alpha-Al2O3, Zn-on-Al substitution, net spin 1 μB at charge 0 and 0 μB at charge -1
functional: HSE06
remark: such values missed their lab check
Franck–Condon energy E_FC in final charge state 0, from the ground-state geometry of initial charge state -1: 0.78 eV
Huang–Rhys factor S for relaxation in charge state 0 from the geometry of charge state -1: 11
accepting-mode phonon energy ħΩ for charge state 0, along the 0/-1 configuration coordinate: 51 meV
Franck–Condon energy E_FC in final charge state -1, from the ground-state geometry of initial charge state 0: 0.90 eV
Huang–Rhys factor S for relaxation in charge state -1 from the geometry of charge state 0: 13
accepting-mode phonon energy ħΩ for charge state -1, along the 0/-1 configuration coordinate: 56 meV

uncovered (111) face of palladium, surface Pd atom (bonded to 9 Pd, and to Ti of the adsorbate; 0.1 Å above the adsorbate-free surface's top heavy atom) beside the adsorbed product of the step Ti(NMe2)4 → Ti(NMe2)3* + NMe2*, coverage 0.95 per nm²
functional: PBEsol ΔSCF on r2SCAN+rVV10 geometries
remark: its lab check passed, but had no case like this; the product may have lower forms
BE(Pd 3d5/2) relative to the Fermi edge with single-line experimental calibration: 335.62 eV
palladium 3d5/2 core-electron binding energy shift (ΔCEBE) from the same level in the substrate: 0.53 eV

selenium-doped GaP (F-43m) with a dopant concentration of 7.7×10²⁰ atoms/cm³ (3.12% of the phosphorus replaced), periodic array of neutral dopants, at the undoped r2SCAN lattice
functional: r²SCAN
remark: not checked against measurements
SOC-induced change in E_F − E_CBM (undoped host, rigid-band approximation, same electron concentration): 0.000 eV

the gas-phase ligand exchange Hf(N(CH3)2)3Cp + BH3 → HfH(N(CH3)2)2Cp + BH2N(CH3)2
functional: ωB97X-D3(BJ)
TS entropy at 298 K and 1 bar relative to separated reactants (singlet pathway, step 2 of 2): -185.7 J/(mol K)
ΔZPE‡ relative to separated reactants (singlet path, step 2 of 2): 21.1 kJ/mol

gaseous AlMe2(iPr-amd), name: (N,N'-diisopropylacetamidinato)dimethylaluminium
functional: ωB97M-V//ωB97X-D3(BJ)
ΔE_relax (cation, neutral geometry → cation geometry): -0.28 eV

4H-SiC (P63mc), vanadium (V, which isn't a vacancy) on Si's site next to interstitial H, 4H polytype, charge 0, spin 1, on the quasi-cubic site of Si, about Cs symmetry, nucleus: C with 3 Si at 1.84 to 1.85 Å and 1 V at 2.00 Å, 2.0 Å from the atom with the most spin
functional: r2SCAN on HSE06 geometries
remark: in a test radical the isotropic part was over 25% off the all-electron value
¹³C Fermi contact term a: -9.05 MHz
dipolar ¹³C hyperfine coupling constant T (A∥ = a_iso + 2T): 1.53 MHz

the reaction CH3CH2CH2CH* → CH3CH2CH2C* + H* on Co/Si-terminated CoSi2(110)
functional: optB88-vdW//rev-vdW-DF2
remark: not checked against measurements
energy change of the surface reaction, each species adsorbed on its own: 0.50 eV

MoSi2 (I4/mmm), dissolved In, rich limits set by the pure elements or spontaneous vacancies, ignoring other compounds
functional: optB86b-vdW on r2SCAN geometries
remark: not checked against measurements; may not be converged with the cell's size; a lower, disordered structure isn't counted; this route is in doubt
activation energy for interstitial diffusion at equilibrium under Mo-rich conditions, referenced to the most stable site: 7.35 eV
activation energy for interstitial diffusion at equilibrium under Si-rich conditions, referenced to the most stable site: 6.66 eV

Pd impurity at the Sigma 11 (113) symmetric tilt boundary about [1-10] in fcc Rh, one solute atom per 0.84 nm²
functional: r²SCAN
remark: this method missed its lab check
solute segregation energy to the lowest-energy site from a substitutional site in bulk Rh (negative if bound): -0.17 eV

wurtzite BeO, B-on-Be substitution, net spin 0 μB at charge +1 and 1 μB at charge 0
functional: HISS
remark: one charge is never the lowest (negative U); one vibration describes it poorly; such values missed their lab check
Huang–Rhys factor S for relaxation in charge state +1 from the geometry of charge state 0: 35
accepting-mode phonon energy ħΩ for charge state +1, along the +1/0 configuration coordinate: 111 meV
accepting-mode phonon energy ħΩ for charge state 0, along the +1/0 configuration coordinate: 75 meV
full width at half maximum of the emission band at 0 K for hole capture at charge 0: 1.00 eV

the reaction Cu(dmap)2* → Cu(dmap)* + dmap* on Al-terminated θ-CuAl2(001) precovered with 5.5 C2H5 per nm², 1.83 nm² cell, dmap: 1-dimethylamino-2-propoxide
functional: harmonic transition-state theory on rev-vdW-DF2
remark: this method missed its lab check on clean surfaces' barriers; the surface itself rearranges; the layer rearranges into a higher form than its reference, and a lower one may exist; an adsorbed state may be short-lived; it may split as it lands; may be too fast, as any rise to the separated fragments isn't counted
log10 of the forward rate constant in s⁻¹ at 200 °C: 6.5
log10 of the forward rate constant in s⁻¹ at 300 °C: 7.5
log10 of the forward rate constant in s⁻¹ at 400 °C: 8.2

amorphous oxide with a metal composition of In:Ga:Zn = 2:1:1, O atom (neighbours Ga at 1.86 Å (which has 5 O), Ga at 1.88 Å (5 O), Zn at 2.10 Å (4 O), In at 2.14 Å (6 O)), defect-free, quenched sample 8, 1 eV broadening, energy scale calibrated to ZnO's measured peak
functional: r2SCAN with a full core hole
remark: not checked against measurements; a learned potential made the glass
maximum cross-section σ_max of the 1st of 2 O K-edge absorption peaks: 0.84 Mb
O K-edge XANES peak height (absolute cross section, 2nd of 2 peaks): 1.31 Mb

amorphous oxide with a metal composition of In:Ga:Zn = 10:1:1, In atom (neighbours O at 2.12, 2.14, 2.15, 2.18, 2.30 and 2.33 Å; nearest metal Zn at 2.93 Å; 3.96 Å from the defect) at an O vacancy (charge +2; the missing O was bonded to 4 In; nearest metals In at 2.1 Å, In at 2.2 Å, In at 2.5 Å, In at 2.7 Å and In at 3.0 Å)
functional: r2SCAN ΔSCF
remark: not checked against measurements; a learned potential made the glass; includes a lasting rearrangement of the glass; without the cell's charged background, about 0.2 eV higher per unit of positive charge
ΔBE(In 3d) relative to the In mean in the defect-free film: -0.19 eV

interstitial O in amorphous In-Zn oxide (In:Zn = 1:1), at a site where it rests at charge 0 as a peroxide ion, with O bonded to Zn at 1.96 Å, Zn at 2.09 Å, and O bonded to Zn at 2.06 Å, In at 2.13 Å, Fermi level at the conduction band minimum, against ½O2
functional: DD-PBE0
remark: a learned potential made the glass; not checked against measurements, and a related check on crystals missed; a single hole may be bound too weakly; one site in one model
E_form, charge state -1: 0.72 eV

wurtzite GaN, Tc-on-Ga substitution, charge +2, spin 1, about C3v symmetry, nucleus: Ga with 4 N at 1.92 to 2.04 Å, 3.21 Å from the atom with the most spin, mean of 3 alike
functional: HSE06
remark: the isotropic part lacks core polarization
⁶⁹Ga isotropic hyperfine coupling: 32.1 MHz
Ga-69 dipolar hyperfine constant A_dip (A∥ = A_iso + 2A_dip): 3.38 MHz

rock salt MgO, Co-on-Mg substitution, net spin 2 μB at charge +1 and 3 μB at charge 0, in a metastable form at charge +1
functional: r²SCAN
remark: a lower electronic state was found; such energies were too low in their lab check
classical (Franck-Condon) emission energy for radiative electron capture at charge +1: 3.21 eV
E_abs for hole photoemission to the valence band from q = +1 (vertical): 2.48 eV

protonolysis reaction NbI5 + CH3CH(CH3)OH → Nb(CH3CH(CH3)O)I4 + HI in the gas phase
functional: r2SCAN-D4//ωB97X-D3(BJ)
remark: the same calculation in ωB97M-V missed its lab check on activation energies
enthalpy of the singlet transition state relative to the separated reactants at 298 K: -10.2 kJ/mol

O-site Cl in amorphous In-Zn mixed oxide ([In]:[Zn] = 5:1), Fermi level at the conduction band minimum, against ½Cl2 and ½O2
functional: r²SCAN
remark: a learned potential made the glass; not checked against measurements; some sites trap no further electrons
std. dev. of formation energy over sites, q = +1: 0.36 eV

amorphous In2O3 (a-In2O3), In atom (bonded to 5 O; 2.74 Å from the defect) at interstitial H (charge -1; as a hydroxyl; nearest metals In at 2.3 Å, In at 2.7 Å, In at 2.7 Å, In at 2.8 Å and In at 3.1 Å)
functional: r²SCAN
remark: not checked against measurements; a learned potential made the glass; it may ionize in a larger cell; metals trap two of the electrons, and in HSE06 such forms are almost never as stable as charge +1; includes a lasting rearrangement of the glass; without the cell's charged background, about 0.2 eV higher per unit of positive charge; with the core hole its sign may differ
initial-state chemical shift of the In 1s binding energy from its mean in the defect-free film: -0.30 eV
In 1s binding energy shift in the initial-state approximation, relative to the same atom without the defect: -0.21 eV

reactant complex of the gas-phase protolysis Ru(acac)2(CO)2 + HCOOH → Ru(HCOO)(acac)(CO)2 + Hacac, singlet; Hacac: acetylacetone (enol), acac: acetylacetonate
functional: ωB97X-D3(BJ)
r(H–O) for the bond made in the reaction: 1.72 angstrom
MBO of the H–O bond that forms in the reaction: 0.07

amorphous gallium-zinc oxide (2:1 Ga:Zn), Zn atom (bonded to 4 O; 2.45 Å from the defect) at interstitial H (charge -1; as a hydroxyl; nearest metals Ga at 2.4 Å, Zn at 2.4 Å, Zn at 2.5 Å, Ga at 3.0 Å and Ga at 3.4 Å)
functional: r²SCAN
remark: not checked against measurements; a learned potential made the glass; metals trap two of the electrons; includes a lasting rearrangement of the glass; without the cell's charged background, about 0.2 eV higher per unit of positive charge; with the core hole its sign may differ
initial-state chemical shift of the Zn 1s binding energy from its mean in the defect-free film: 0.17 eV
Zn 1s binding energy shift in the initial-state approximation, relative to the same atom without the defect: 0.40 eV

Ruddlesden-Popper phase Sr5Zr4O13, stress-free, space group Cmc21, the ideal Ruddlesden-Popper cell's axes a ≤ b
functional: GGA-PBEsol
lattice parameter a: 4.098 angstrom
unit-cell dimension b: 4.098 angstrom
cell length c: 37.103 angstrom
V_f.u.: 311.58 Å^3

[Cr(C2O4)(OH)(H2O)3](aq), octahedral, quartet, ligand bound by 2 carboxyl O; ligand, in any protonation state: oxalate
functional: ωB97M-V/SMD//B3LYP-D4 with no outer waters
orbital energy of the HOMO: -9.904 eV
orbital energy of the possibly diffuse LUMO: 0.585 eV
continuum-model energy of solvation: -257.2 kJ/mol
molecular electric dipole moment: 20.63 D

reactant complex (RC) of the protolysis MoOF4(g) + H2O2(g) → MoO(OOH)F3(g) + HF(g), singlet
functional: r2SCAN-D4//ωB97X-D3(BJ)
remark: not checked against measurements
enthalpy relative to the separated reactants at 298 K: -60.7 kJ/mol